Au on Ce's site in ceria (CeO2) (Fm-3m) was studied in r2SCAN meta-GGA (remark: the spin is unsure), where its unpaired electrons (charge +1) equals 0.0 and its unpaired electrons (charge -1) equals 0.0.

Within ωB97X-D3(BJ), the insertion reaction MoO2Cl2 + SiHCl → MoO2(SiHCl2)Cl in the gas phase (remark: a species has a lower, rearranged form) is found to have a Hirshfeld charge on the Mo in the product of 0.77 e and a Hirshfeld charge on the Si in the product of 0.22 e.

the reaction SiHCl3* → SiHCl2* + Cl* on Si-terminated tetragonal MoSi2(112) precovered with 1.8 C6H6 per nm² (1.65 nm² cell) was studied in RPBE//rev-vdW-DF2 (remark: an adsorbed state may be short-lived; a lower path may have been missed; the saddle is mainly another motion than the bond's breaking), where its reverse activation barrier from the separately adsorbed products equals 1.47 eV.

Tc on Hf's site in monoclinic HfO2 (P21/c) (charge +1, spin 1, about C1 symmetry, nucleus: Tc with 7 O at 1.93 to 2.15 Å, part of the defect and with the most spin) was studied in HSE06 hybrid DFT (remark: transition-metal guests' couplings missed their lab check; the orbital term is left out, and may be large), where its isotropic ⁹⁹Tc hyperfine coupling a equals -334 MHz and its axial ⁹⁹Tc hyperfine coupling b (A∥ = a + 2b) equals 39.2 MHz.

the aqueous oxidation of the Si-Ge bond of Si(OH)2-Ge on an edge of a ten-atom cage cut from silicon and capped with H, as on a (100) face, with Si elsewhere (a cluster model of SiGe) by peracetic acid (3 further explicit waters, etchant at 1 mol/L, multistep oxidation) was studied in PBE0-D3(BJ)/SMD//B3LYP-D4 (remark: this method missed its lab check; ωB97M-V's barriers for Ge and SiGe are far above those from measured etch rates), where its Gibbs energy barrier at 25 °C (largest rise from the reactants or any minimum reached first) equals 64.9 kJ/mol and its log10 of the Eyring rate per bond in s⁻¹ (25 °C, 1 mol/L of etchant) equals 1.4.

I trapped at a vacancy of Ni in Ni3Si (Pm-3m) (I next to 11 Ni and 1 Si, one Si atom moved from its own site to a site of Ni, including the vacancy's formation, I taken from I2 gas, removed Ni referred to the pure element) was studied in PBEsol on rescaled r2SCAN geometries (remark: not checked against measurements), where its solution energy (without zero-point energy) equals 4.46 eV and its solution energy (with zero-point energy from r2SCAN) equals 4.48 eV.

Within r2SCAN+rVV10, Si2Cl6 adsorbed on fluorinated rutile SnO2(110), with 4.7 terminal F and 4.7 bridging F per nm² (coverage 0.78 per nm², intact) (remark: at best metastable, as a reacted form is lower in r2SCAN+rVV10) is found to have a shortest nonbonded distance from adsorbate Si to surface F of 2.96 Å, a largest change in Si-Si bond length on adsorption of 0.047 Å and a largest change in Si-Cl bond length on adsorption of 0.006 Å.

an O vacancy near the interface of amorphous SiO2 on monolayer MoS2 (7.5 Å into the amorphous SiO2 from interface 1, at a site bonded to 2 Si, Fermi level at the VBM of monolayer MoS2, against O2 molecules) was studied in HSE06+D3(BJ) (remark: one site in one model; not checked against measurements), where its formation energy (charge +1) equals 7.19 eV and its formation energy (charge 0) equals 5.75 eV.

Within DFT (PBEsol), an ordered alloy formed by replacing 1 out of every 16 Ru atoms with Pt in ruthenium metal (P6_3/mmc, #194) (neutral Ru15Pt cell of symmetry P-6m2, in tension along [0001], other stresses relaxed) is found to have a true tensile stress (at 10% tensile strain) of 40.7 GPa, a true tensile stress (at 12.5% tensile strain) of 41.1 GPa, a true tensile stress (at 15% tensile strain) of 40.5 GPa and a true tensile stress (at 17.5% tensile strain) of 39.5 GPa.

Within HISS, an interstitially incorporated O2 molecule in amorphous gallium-zinc oxide (Ga:Zn molar ratio of 2:1) (Fermi level at the conduction band minimum, against O2 gas) (remark: a learned potential made the glass; not checked against measurements, and a related check on crystals missed; without dispersion) is found to have a standard deviation over sites beside voids of the formation energy (charge 0) of 0.39 eV, a standard deviation over sites beside voids of the formation energy (charge -1) of 0.30 eV and a standard deviation over sites beside voids of the formation energy (charge -2) of 0.47 eV.

Within rev-vdW-DF2, the band of the Si-N stretch of N bonded to two C and Si (mixed with the symmetric N-C stretch of CH3 bonded to N; one mode per cell) at the reacting site before the step O-H* + O-SiMe2(NMe2)* → (O)2SiMe2* + HNMe2 (earlier: SiMe2(NMe2)2 binds at O-H and loses NMe2 as HNMe2) on amorphous InGaZnO4 with 6.9 OH per nm² (1.2 nm² cell) (remark: such values missed their lab check in r2SCAN+rVV10; one small patch, and a learned potential made the glass) is found to have a harmonic wavenumber of 587 cm-1.

Within r2SCAN ΔSCF, an O atom (neighbours Ga at 1.81 Å (which has 4 O), Ga at 1.95 Å (5 O), In at 2.22 Å (6 O); 2.66 Å from the defect) at an O vacancy (charge 0; the missing O was bonded to 1 In and 3 Ga; nearest metals Ga at 1.6 Å, Ga at 1.7 Å, Ga at 2.3 Å, In at 2.7 Å and Ga at 3.2 Å) in amorphous In-Ga-O with In:Ga = 1:2 (remark: not checked against measurements; a learned potential made the glass) is found to have a core-level O 1s binding-energy shift (relative to its element's mean in the defect-free film) of -0.12 eV.